DFT results

Q: What does HSE06 on r2SCAN geometries give for an O atom (bonded to 2 Ga and 1 Zn; 3.83 Å from the defect) at interstitial H (charge +1; as a hydroxyl; nearest metals Ga at 2.4 Å, Ga at 2.5 Å, Zn at 2.9 Å, Zn at 3.1 Å and Ga at 3.2 Å) in amorphous InGaZnO4 of low density (5.24 g/cm³) (remark: such values missed their lab check; a learned potential made the glass; the sign means little, as η is near 1)?
A: The ¹⁷O quadrupolar coupling constant C_Q is 4.55 MHz.